First-principles data

Calculations on the cesium chromate(001) surface in Pnma (Cs termination above 2 O, from the bulk band edges) with HSE06 yield an electron affinity of 1.6 eV. Calculations on the (011) surface of Rb3AsO4 in Pnma (ending in Rb over RbO, from the bulk band edges) with r²SCAN yield an electron affinity of 0.3 eV. Calculations on the Cd4Te3Se(010) surface in Pmm2 (CdTe termination above CdTe and CdSe, from the bulk band edges) with HSE06 yield an electron affinity of 4.3 eV. Calculations on the potassium barium phosphate(100) surface in Pnma (Ba termination above O, from the bulk band edges) with r²SCAN yield an electron affinity of -1.7 eV. Calculations on the barium ditelluride(112) surface in I4/mcm (a half-occupied layer of Ba2Te2 termination above Te, from the bulk band edges) with r2SCAN+rVV10 yield an electron affinity of 3.0 eV. Calculations on the Ti3SnO8(001) surface in P2 (O termination above O and 2 Ti, from the bulk band edges) with r²SCAN yield an electron affinity of 4.5 eV. With HSE06, we obtain for the CaCuCrS3(10-1) surface in P2_1/m (Ca termination above S, from the bulk band edges) an electron affinity of 1.6 eV. Calculations on the FeGa2Se4(001) surface in I-4 (a half-occupied layer of Ga termination above 2 Se, from the bulk band edges) with HSE06 yield an electron affinity of 3.8 eV. With HSE06, we obtain for the Sr2SnGeTe4(001) surface in P2/m (a half-occupied layer of SnGe termination above 2 Te, from the bulk band edges) an electron affinity of 3.2 eV. Calculations on the WMo3S8(0001) surface in P-6m2 (S termination above Mo, S, S, Mo, S, S and W, from the bulk band edges) with r2SCAN+rVV10 yield an electron affinity of 4.4 eV. Calculations on the AgPdF6(001) surface in P-1 (a half-occupied layer of Ag termination above 3 F, from the bulk band edges) with r²SCAN yield an electron affinity of 7.7 eV. With HSE06, we obtain for the Ag2ZnSiTe4(112) surface in I-4 (Te termination above Ag2ZnSi, from the bulk band edges) an electron affinity of 4.7 eV.